At the r2SCAN meta-GGA level, an O vacancy near the interface of amorphous La2O3 on amorphous SiO2 (6.1 Å into the amorphous La2O3 from interface 1) (remark: one site in one model; shallow levels aren't counted; a nearby site is lower; a lower state of another sort isn't counted; includes a wider rearrangement of the stack; a lower structure may be missing) shows a stable charge state at the VBM of amorphous La2O3 of 2 e and a stable defect charge for the Fermi level at the bottom of the conduction band of amorphous La2O3 of -1 e.